- half-Heusler ScNiSb [F-43m], Ge substituting for Sb, 1 in 8: PBE substitutional energy 0.6 eV
- titanium(III) nitride, substitutional S on the N site (S_N), 1 of 16 replaced: r2SCAN (remark: doubtful) substitutional energy 3.0 eV
- tetragonal ruthenium monoaluminide [No. 123], substitutional In on the Al site (In_Al), doped at 1 in 16, biaxially strained by -2.4% in the (001) plane: PBE (remark: doubtful: it includes the strain energy of another functional's geometry) substitutional energy 2.5 eV
- rock-salt lead monoselenide, substitutional I on the Se site (I_Se), 1 of 16 replaced: LDA (remark: doubtful: it includes the strain energy of another functional's geometry) substitutional energy -0.2 eV
- tetragonal zirconium(IV) oxide [No. 137], substitutional Y on the Zr site (Y_Zr), 1 of 8 replaced: revTPSS (remark: doubtful: it includes the strain energy of another functional's geometry) substitutional energy 2.2 eV
- rhombohedral ordered Sr0.5Ca0.5O [No. 166], substitutional As on the O site (As_O), 1 of 14 replaced: r2SCAN substitutional energy 7.1 eV
- orthorhombic ordered Sc0.5In0.5N [No. 31], substitutional S on the N site (S_N) (next to 1 In and 3 Sc), 1 of 16 replaced: r²SCAN+D3(BJ)-ATM (remark: doubtful: it includes the strain energy of another functional's geometry) substitutional energy 0.6 eV
- B20 RuGe [P213], As substituting for Ge, 1 in 16: PBE (remark: doubtful: it includes the strain energy of another functional's geometry) substitutional energy 0.4 eV
- MgHfSi2O7 [C2], Au substituting for Mg, 1 in 4: r2SCAN (remark: doubtful: it includes the strain energy of another functional's geometry) substitutional energy 7.5 eV
- trigonal gallium(III) antimonide [No. 156], substitutional Si on the Ga site (Si_Ga), 1 of 18 replaced: PET-OMAD-S (machine-learned potential) substitutional energy 0.7 eV
- aluminium nitride, substitutional O on the N site (O_N), doped at 1 in 18, biaxially strained by +0.75% in the (0001) plane: rSCAN (remark: doubtful: it includes the strain energy of another functional's geometry) substitutional energy 0.7 eV
- Ge3Si [P63mc], P substituting for Si, 1 in 8: PET-OMAD-S (machine-learned potential) substitutional energy 0.4 eV
- Ta2NbWC4 [P3m1], Bi substituting for Ta (site 2 of 2), 1 in 8: SCAN (remark: doubtful: it includes the strain energy of another functional's geometry) substitutional energy 8.3 eV
- MgZnO2 [Pm], Sb substituting for Mg (site 3 of 3), 1 in 6: PBEsol substitutional energy 5.3 eV
- rhombohedral Sb2SeTe2 [No. 160], substitutional Ge on the Sb site (Ge_Sb) (next to 3 Se and 3 Te), 1 of 14 replaced: PBE+D3 (remark: doubtful: it includes the strain energy of another functional's geometry) substitutional energy 0.2 eV
- rhombohedral ordered Al1.5Ga0.5O3 [No. 146], substitutional Cd on the Ga site (Cd_Ga), 1 of 4 replaced: PBEsol substitutional energy 4.6 eV
- cadmium(II) telluride, substitutional Ga on the Cd site (Ga_Cd), 1 of 16 replaced: LDA (remark: doubtful: it includes the strain energy of another functional's geometry) substitutional energy 1.0 eV
- thortveitite-type magnesium diarsenate [No. 12], substitutional Si on the As site (Si_As), 1 of 6 replaced: WC (remark: doubtful: it includes the strain energy of another functional's geometry) substitutional energy -3.5 eV
- rhombohedral Ga7As4Sb3 [No. 146], substitutional S on the As site (S_As) (site 2 of 2), 1 of 8 replaced: MACE-MPA-0 (machine-learned potential) substitutional energy -0.1 eV
- trigonal ordered Ge0.2Si0.8C [No. 156], substitutional Bi on the Si site (Bi_Si) (site 2 of 4), 1 of 16 replaced: optB86b-vdW (remark: doubtful: it includes the strain energy of another functional's geometry) substitutional energy 6.0 eV
- CdGePAs [R3m], Se substituting for As, 1 in 7: LDA (remark: doubtful: it includes the strain energy of another functional's geometry) substitutional energy -0.9 eV
- trigonal TiHgN2 [No. 156], substitutional Si on the N site (Si_N) (4-fold site), 1 of 18 replaced: MACE-MPA-0 (machine-learned potential) substitutional energy 2.9 eV
- 2H-carborundum [No. 186], substitutional Sb on the C site (Sb_C), 1 of 24 replaced: SCAN (remark: doubtful: it includes the strain energy of another functional's geometry) substitutional energy 8.5 eV
- trigonal Zn5HgS3Se3 [No. 156], substitutional Sb on the S site (Sb_S) (next to 3 Hg and 1 Zn), 1 of 9 replaced: PET-OMat-S (machine-learned potential) substitutional energy 1.9 eV
- monoclinic potassium chloroaurate [No. 14], substitutional Zn on the Au site (Zn_Au) (site 2 of 2), 1 of 4 replaced: PET-OMat-S (machine-learned potential) substitutional energy -0.7 eV
- elemental phosphorus, substitutional O atom (O_P) in a sheet, biaxial ε_∥ = +0.8%, doping level 1 in 32: PBE substitutional energy -0.4 eV
- trigonal SnHfS3Se [No. 156], substitutional Cl on the S site (Cl_S) (site 2 of 3), 1 of 12 replaced: PBE+D3(BJ) substitutional energy 0.0 eV
- trigonal ordered Ga0.5Al0.5N [No. 156], substitutional Ge on the N site (Ge_N) (site 6 of 6), 1 of 24 replaced: PBEsol substitutional energy 6.3 eV
- trigonal TiSiC2 [No. 156], substitutional Nb on the Ti site (Nb_Ti) (site 3 of 3), 1 of 9 replaced: MACE-MPA-0 (machine-learned potential) substitutional energy 0.1 eV
- majindeite (Mo3Mg2O8), substitutional F on the O site (F_O) (next to 1 Mg and 3 Mo), 1 of 16 replaced: PBEsol (remark: doubtful: the cells may differ in a second way, such as a distortion that only some of them made, so their differences needn't come from the stated change) substitutional energy 0.4 eV
- MgAgAs-type PtTiGe, substitutional Au on the Pt site (Au_Pt), 1 of 8 replaced: LDA (remark: doubtful: it includes the strain energy of another functional's geometry) substitutional energy 2.3 eV
- orthorhombic ordered Ba0.5Ca0.5TiO3 [No. 38], substitutional N on the O site (N_O) (3-fold site), 1 of 18 replaced: SevenNet-l3i5 (machine-learned potential) substitutional energy 4.9 eV